Simulation summary

Formula & Symmetry & Case & Functional & Remark & Result \\
\hline
FeSi-type ruthenium monosilicide & #198 & Sn$_\text{Si}$, atoms exchanged with reservoirs of the pure elements & rev-vdW-DF2 with HSE06 band edges & an unsure finite-size correction; not checked against measurements & energy of defect formation with the Fermi level at the gap centre 2.08 eV; most stable charge state with the Fermi level at midgap 0.00 e \\
zircon-type ZrSiO$_4$ & - & Sn$_\text{Zr}$, atoms exchanged with reservoirs of the pure elements & r²SCAN with HSE06 band edges & not checked against measurements & energy of defect formation with the Fermi level at the gap centre 6.71 eV; most stable charge state with the Fermi level at midgap 0.00 e \\
Si2ON2 & Cmc21 & Rh on Si's site, with the pure elements as reservoirs & DFT-HSE06 & a hybrid suits this metal reservoir poorly; not checked against measurements & energy of defect formation with the Fermi level at the gap centre 7.32 eV; most stable charge state with the Fermi level at midgap -1 e; E$_f$(q = +1, E$_F$ = E$_{VBM}$) 6.51 eV; E$_f$(q = 0, E$_F$ = E$_{VBM}$) 7.86 eV; E$_f$(q = -1, E$_F$ = E$_{VBM}$) 10.62 eV; E$_f$(q = -2, E$_F$ = E$_{VBM}$) 14.78 eV \\
cubic STO & #221 & Ru$_\text{i}$, atoms exchanged with reservoirs of the pure elements & DFT-HSE06 & a lower state may be missing; a hybrid suits this metal reservoir poorly; not checked against measurements & energy of defect formation with the Fermi level at the gap centre 3.21 eV; most stable charge state with the Fermi level at midgap 3 e; E$_f$(q = +4, E$_F$ = E$_{VBM}$) -2.67 eV; E$_f$(q = +3, E$_F$ = E$_{VBM}$) -1.78 eV; E$_f$(q = +1, E$_F$ = E$_{VBM}$) 2.31 eV; E$_f$(q = 0, E$_F$ = E$_{VBM}$) 4.96 eV \\
monoclinic ScAl$_7$N$_8$ & #8 & B$_\text{i}$, ordered alloy, chemical potentials referenced to the elemental phases & rev-vdW-DF2 with HSE06 band edges & a lower state may be missing; not checked against measurements & energy of defect formation with the Fermi level at the gap centre 2.87 eV; most stable charge state with the Fermi level at midgap 2 e \\
monoclinic GaAl$_7$N$_8$ & #8 & O$_\text{i}$, ordered alloy, chemical potentials referenced to the elemental phases & DFT-HSE06 & a lower state may be missing; not checked against measurements & energy of defect formation with the Fermi level at the gap centre 1.37 eV; most stable charge state with the Fermi level at midgap 0.00 e; E$_f$(q = +1, E$_F$ = E$_{VBM}$) 0.32 eV; E$_f$(q = 0, E$_F$ = E$_{VBM}$) 1.37 eV; E$_f$(q = -2, E$_F$ = E$_{VBM}$) 7.77 eV \\
diamond cubic Si & Fd-3m & K on Si's site, with the pure elements as reservoirs & rev-vdW-DF2 with HSE06 band edges & not converged with the cell's size; not checked against measurements & energy of defect formation with the Fermi level at the gap centre 4.25 eV; most stable charge state with the Fermi level at midgap 0.00 e \\
hexagonal cadmium selenide & - & Al$_\text{Cd}$, atoms exchanged with reservoirs of the pure elements & r²SCAN+rVV10 with HSE06 band edges & not checked against measurements & energy of defect formation with the Fermi level at the gap centre -1.00 eV; most stable charge state with the Fermi level at midgap 1 e \\
beta-silicon nitride & #176 & Ga$_\text{Si}$, atoms exchanged with reservoirs of the pure elements & r²SCAN with HSE06 band edges & not checked against measurements & energy of defect formation with the Fermi level at the gap centre 1.67 eV; most stable charge state with the Fermi level at midgap -1 e \\
tetragonal perovskite BTO & - & Mg$_\text{i}$, atoms exchanged with reservoirs of the pure elements & DFT-HSE06 & the perfect host is probably unstable at 0 K; a lower state may be missing; not checked against measurements & energy of defect formation with the Fermi level at the gap centre -0.71 eV; most stable charge state with the Fermi level at midgap 2 e; E$_f$(q = +2, E$_F$ = E$_{VBM}$) -4.08 eV \\
4H-silicon carbide & #186 & Al$_\text{i}$, atoms exchanged with reservoirs of the pure elements & r²SCAN with HSE06 band edges & a lower state may be missing; an unsure finite-size correction; not checked against measurements & energy of defect formation with the Fermi level at the gap centre 5.91 eV; most stable charge state with the Fermi level at midgap 3 e \\
2H-molybdenum disulphide & - & As$_\text{i}$, atoms exchanged with reservoirs of the pure elements & DFT-HSE06 & a lower state may be missing; not checked against measurements & energy of defect formation with the Fermi level at the gap centre 4.38 eV; most stable charge state with the Fermi level at midgap -1 e; E$_f$(q = +3, E$_F$ = E$_{VBM}$) 3.61 eV; E$_f$(q = +2, E$_F$ = E$_{VBM}$) 3.63 eV; E$_f$(q = +1, E$_F$ = E$_{VBM}$) 4.06 eV; E$_f$(q = -1, E$_F$ = E$_{VBM}$) 5.11 eV \\
CuAu-ordered GaAlAs$_2$ & #115 & Si$_\text{i}$, ordered alloy, chemical potentials referenced to the elemental phases & DFT-HSE06 & a lower state may be missing; not checked against measurements & energy of defect formation with the Fermi level at the gap centre 3.97 eV; most stable charge state with the Fermi level at midgap 2 e; E$_f$(q = +2, E$_F$ = E$_{VBM}$) 2.12 eV; E$_f$(q = 0, E$_F$ = E$_{VBM}$) 3.98 eV \\
cubic indium(III) arsenide & #216 & Cr$_\text{i}$, atoms exchanged with reservoirs of the pure elements & rev-vdW-DF2 with HSE06 band edges & a lower state may be missing; not checked against measurements & energy of defect formation with the Fermi level at the gap centre 1.48 eV; most stable charge state with the Fermi level at midgap 1 e \\
α-Ge & - & Er on Ge's site, with the pure elements as reservoirs & r²SCAN with HSE06 band edges & an unsure finite-size correction; the guest's 4f shell is frozen; not checked against measurements & energy of defect formation with the Fermi level at the gap centre 1.29 eV; most stable charge state with the Fermi level at midgap -1 e \\
2H-tungsten diselenide & - & Li$_\text{W}$, atoms exchanged with reservoirs of the pure elements & rev-vdW-DF2 with HSE06 band edges & a lower state may be missing; not checked against measurements & energy of defect formation with the Fermi level at the gap centre 2.65 eV; most stable charge state with the Fermi level at midgap -1 e \\
B-tantala & - & P$_\text{Ta}$, atoms exchanged with reservoirs of the pure elements & r²SCAN with HSE06 band edges & not checked against measurements & energy of defect formation with the Fermi level at the gap centre 4.10 eV; most stable charge state with the Fermi level at midgap 0.00 e \\
Dy2O3 & Ia-3 & interstitial Zn, with the pure elements as reservoirs & rev-vdW-DF2 with HSE06 band edges & a lower state may be missing; the guest's 4f shell is frozen; not checked against measurements & energy of defect formation with the Fermi level at the gap centre 1.91 eV; most stable charge state with the Fermi level at midgap 2 e \\
alpha-antimony(III) telluride & - & S$_\text{Te}$, substitutional on Wyckoff site 6c, surrounded by 3 antimony atoms at a mean 3.00 Å, atoms taken from and returned to the pure elements & DFT-HSE06 & an unsure finite-size correction; not checked against measurements & energy of defect formation with the Fermi level at the gap centre 0.11 eV; most stable charge state with the Fermi level at midgap 0.00 e; E$_f$(q = 0, E$_F$ = E$_{VBM}$) 0.11 eV \\
tungstenite (tungsten disulphide) & #194 & As$_\text{W}$, atoms exchanged with reservoirs of the pure elements & DFT-HSE06 & a hybrid suits this metal reservoir poorly; not checked against measurements & energy of defect formation with the Fermi level at the gap centre 5.38 eV; most stable charge state with the Fermi level at midgap -1 e; E$_f$(q = 0, E$_F$ = E$_{VBM}$) 5.83 eV; E$_f$(q = -1, E$_F$ = E$_{VBM}$) 6.17 eV \\
alpha-aluminum oxide & - & Si$_\text{O}$, atoms exchanged with reservoirs of the pure elements & r²SCAN with HSE06 band edges & an unsure finite-size correction; not checked against measurements & energy of defect formation with the Fermi level at the gap centre 11.88 eV; most stable charge state with the Fermi level at midgap 4 e \\
orthorhombic hafnia (HfO$_2$) & #29 & Ru$_\text{Hf}$, atoms exchanged with reservoirs of the pure elements & DFT-HSE06 & a hybrid suits this metal reservoir poorly; not checked against measurements & energy of defect formation with the Fermi level at the gap centre 8.62 eV; most stable charge state with the Fermi level at midgap -1 e; E$_f$(q = +3, E$_F$ = E$_{VBM}$) 6.42 eV; E$_f$(q = +2, E$_F$ = E$_{VBM}$) 6.44 eV; E$_f$(q = +1, E$_F$ = E$_{VBM}$) 7.08 eV; E$_f$(q = 0, E$_F$ = E$_{VBM}$) 8.95 eV \\
zinc-blende aluminium phosphide & - & Co$_\text{i}$, atoms exchanged with reservoirs of the pure elements & DFT-HSE06 & a lower state may be missing; a hybrid suits this metal reservoir poorly; not checked against measurements & energy of defect formation with the Fermi level at the gap centre 0.62 eV; most stable charge state with the Fermi level at midgap 1 e; E$_f$(q = +2, E$_F$ = E$_{VBM}$) -0.57 eV; E$_f$(q = +1, E$_F$ = E$_{VBM}$) -0.53 eV; E$_f$(q = 0, E$_F$ = E$_{VBM}$) 1.62 eV \\
wurtzite cadmium sulphide & #186 & B$_\text{i}$, atoms exchanged with reservoirs of the pure elements & rev-vdW-DF2 with HSE06 band edges & a lower state may be missing; an unsure finite-size correction; not checked against measurements & energy of defect formation with the Fermi level at the gap centre 2.44 eV; most stable charge state with the Fermi level at midgap 3 e \\